First-principles data

Task: estimate the SevenNet-0 (machine-learned potential) result for Ba2HfRuO6 (P4/mmm) (remark: not the ground state).
Answer: ΔEf -2.59 eV atom⁻¹